1. monoclinic Hf3Sn2S8 in #12: DFT (r2SCAN) effective mass of holes at 11° to the ab-plane normal 0.28 m_0, mh at 11° to [100] 0.63 m_0, mh* along b 2.9 m_0
2. monoclinic CrAmO6 in #5: r²SCAN+rVV10 m*h,a 3.8 m_0, mh* along b 7.0 m_0, mh* (⊥ ab plane) 17 m_0
3. triclinic BaCu2Te2Se6 in #2: r²SCAN+rVV10 hole effective mass along a direction 8° from [110] 0.13 m_0, hole effective mass mh* at 24° from [001] 0.77 m_0, hole effective mass mh* at 27° from the b* axis 2.0 m_0
4. C10H7Br2NO2 in P-1: r²SCAN+rVV10 hole effective mass mh* at 19° from [001] 2.3 m_0, hole effective mass mh* at 20° from [010] 6.1 m_0, hole mass 5° off the bc-plane normal 11 m_0
5. K6BrCl5 in C2/m: r²SCAN+rVV10 hole effective mass along a direction 10° from [101] 6.9 m_0, mh* along b 9.2 m_0, hole effective mass along a direction 10° from [10−1] 9.3 m_0
6. monoclinic RbLiRe2O8 in #12: DFT (r2SCAN) mh* along b 3.4 m_0
7. Li2HgGa2Cl6 in P-1: r²SCAN+rVV10 hole effective mass mh* at 20° from [010] 2.0 m_0, hole effective mass along a direction 18° from [1−11] 2.4 m_0, hole effective mass along a direction 11° from [11−1] 10 m_0
8. orthorhombic Ba3CoRu2O9 in #63: r²SCAN+U m*h,a 2.5 m_0, mh* along b 4.9 m_0, hole effective mass along the c axis 16 m_0
9. orthorhombic Na7O2I3 in #65: r²SCAN+rVV10 hole effective mass along the c axis 3.9 m_0, m*h,a 4.6 m_0
10. monoclinic Na3Eu(PO4)2 in #12: DFT (r2SCAN) m*h,a 3.9 m_0, mh* along b 5.9 m_0
11. BaMnCl6 in C2/c: r²SCAN+U+rVV10 m*h,a 3.8 m_0, mh* along b 5.0 m_0
12. InSeCl in P21/c: r²SCAN+rVV10 mh at 2° to [100] 1.2 m_0, effective mass of holes at 2° to the ab-plane normal 7.9 m_0, mh* along b 14 m_0
13. monoclinic CH4N6 in #14: r²SCAN+rVV10 mh* along b 8.3 m_0, m*h,a 11 m_0
14. monoclinic Na2NpS3 in #12: DFT (r2SCAN) mh at 4° to [100] 5.5 m_0
15. monoclinic Hg3(SeO4)(TeO3)2 in #4: r²SCAN+rVV10 mh* along b 4.4 m_0, effective mass of holes at 5° to the ab-plane normal 6.6 m_0, mh at 5° to [100] 13 m_0
16. triclinic NaPuH2Br8 in #2: r²SCAN+rVV10 hole mass 3° off the bc-plane normal 7.1 m_0, hole effective mass mh* at 18° from [010] 12 m_0, hole effective mass mh* at 18° from [001] 18 m_0
17. orthorhombic Cs3Ge2Br4Cl3 in #44: r²SCAN+rVV10 hole effective mass along the c axis 0.12 m_0, m*h,a 0.15 m_0
18. tetragonal CuMg30MnO32 in #123: r²SCAN+U in-plane (ab) hole effective mass 8.9 m_0
19. monoclinic NaMn2Mo2O10H3 in #12: r²SCAN+U mh* along b 1.8 m_0, hole mass 6° off the bc-plane normal 28 m_0
20. indium beta-alumina (InAl11O17): DFT (r2SCAN) in-plane (ab) hole effective mass 3.1 m_0
21. K3Sm2ErS6 in C2/m: r²SCAN+rVV10 m*h,a 0.65 m_0, mh* along b 0.65 m_0, mh* (⊥ ab plane) 3.5 m_0
22. Cs3AcO3 in Imma: r²SCAN+rVV10 m*h,a 0.97 m_0, mh* along b 1.3 m_0, hole effective mass along the c axis 10 m_0
23. tetragonal PbAu2Cl8 in #97: r²SCAN+rVV10 in-plane (ab) hole effective mass 3.1 m_0, hole effective mass along the c axis 3.8 m_0
24. tetragonal CsKLi2Te2 in #99: r²SCAN+rVV10 in-plane (ab) hole effective mass 0.78 m_0, hole effective mass along the c axis 5.6 m_0